Calculated properties

Crystal  Space group  Functional  Remark  Result
monoclinic NbTaGa<sub>2</sub>O<sub>8</sub>  #8  PBEsol  doubtful  harmonic mean of the directional hole effective masses 2.608 mₑ
rhombohedral Ti<sub>2</sub>Pt<sub>2</sub>GePb  #160  LDA  -  harmonic mean of the directional hole effective masses 0.663 mₑ; Voigt–Reuss–Hill shear modulus 56.38 GPa; aggregate Young's modulus Y (VRH) 151.2 GPa; C11 241.1 GPa; C12 120.9 GPa
tetragonal Rb<sub>2</sub>PoBr<sub>6</sub>  #87  LDA  -  harmonic mean of the directional hole effective masses 0.972 mₑ
monoclinic Cd<sub>3</sub>MgCa<sub>2</sub>Sb<sub>4</sub>  #8  LDA  -  harmonic mean of the directional hole effective masses 0.153 mₑ; energy of mixing ΔE<sub>mix</sub> (reference states: CaMg<sub>2</sub>Sb<sub>2</sub> and CaCd<sub>2</sub>Sb<sub>2</sub>, both in space group P-3m1) -5.311 meV atom⁻¹
orthorhombic ZrSi<sub>2</sub>C<sub>3</sub>  #25  r2SCAN  -  harmonic mean of the directional hole effective masses 0.886 mₑ
rhombohedral Cd<sub>4</sub>PbSeTe<sub>4</sub>  #160  PBEsol  -  harmonic mean of the directional hole effective masses 0.301 mₑ
cubic K<sub>2</sub>GeH<sub>6</sub>  #225  mBEEF  -  harmonic mean of the directional hole effective masses 1.139 mₑ
Cd3STeSe  Cm  PBEsol  doubtful: the gap is so narrow that the bands may be inverted  harmonic mean of the directional hole effective masses 0.125 mₑ
orthorhombic Al<sub>2</sub>Na<sub>2</sub>PoTe<sub>3</sub>  #42  PBEsol  doubtful  harmonic mean of the directional hole effective masses 0.438 mₑ
Na2LiInBr2Cl4  P1  PBEsol  doubtful  harmonic mean of the directional hole effective masses 4.346 mₑ
tetragonal SnZn<sub>2</sub>Te<sub>4</sub>  #111  HSE06  -  harmonic mean of the directional hole effective masses 0.238 mₑ
trigonal PbMg<sub>4</sub>SiO<sub>8</sub>  #156  PBEsol  -  harmonic mean of the directional hole effective masses 3.783 mₑ
Rb2Ba2BiSb  P-4m2  r²SCAN+D3(BJ)-ATM  doubtful  harmonic mean of the directional hole effective masses 1.192 mₑ
kesterite SnAg<sub>2</sub>CdS<sub>4</sub>  -  PBEsol  doubtful: the gap is so narrow that the bands may be inverted  harmonic mean of the directional hole effective masses 0.162 mₑ
monoclinic Al<sub>2</sub>InScN<sub>4</sub>  #12  r2SCAN  doubtful  harmonic mean of the directional hole effective masses 0.570 mₑ
RbBeAs  P-6m2  PBEsol  -  harmonic mean of the directional hole effective masses 0.374 mₑ; Voigt–Reuss–Hill shear modulus 29.99 GPa; aggregate Young's modulus Y (VRH) 72.22 GPa; C11 111.9 GPa; C12 27.29 GPa
monoclinic ordered In<sub>0.5</sub>Ga<sub>0.5</sub>S  #11  r2SCAN  -  harmonic mean of the directional hole effective masses 0.751 mₑ
Ga3PAsSb  Imm2  PBEsol  doubtful: the gap is so narrow that the bands may be inverted  harmonic mean of the directional hole effective masses 0.065 mₑ
cubic La<sub>2</sub>BaSe<sub>4</sub>  #227  mTASK  -  harmonic mean of the directional hole effective masses 1.017 mₑ
rhombohedral Ag<sub>6</sub>P<sub>2</sub>O<sub>6</sub>SeS  #146  PBEsol  -  harmonic mean of the directional hole effective masses 0.773 mₑ
tetragonal BeGeN<sub>2</sub>  #122  mBJ+SOC  -  harmonic mean of the directional hole effective masses 0.637 mₑ
monoclinic RhIn<sub>2</sub>Cu<sub>3</sub>O<sub>6</sub>  #12  LDA  -  harmonic mean of the directional hole effective masses 1.097 mₑ; energy of mixing ΔE<sub>mix</sub> (reference states: CuRhO<sub>2</sub> and CuInO<sub>2</sub>, both in space group R-3m) -8.181 meV atom⁻¹
tetragonal SnZnBeSiAs<sub>4</sub>  #82  PBEsol  -  harmonic mean of the directional hole effective masses 0.138 mₑ; Voigt–Reuss–Hill shear modulus 41.90 GPa; aggregate Young's modulus Y (VRH) 104.8 GPa; C11 108.5 GPa; C12 50.80 GPa; C13 50.55 GPa
tetragonal AlZn<sub>2</sub>NaTe<sub>4</sub>  #121  optPBE-vdW  -  harmonic mean of the directional hole effective masses 0.285 mₑ; Voigt–Reuss–Hill shear modulus 11.81 GPa; aggregate Young's modulus Y (VRH) 31.77 GPa; C11 46.97 GPa; C12 27.49 GPa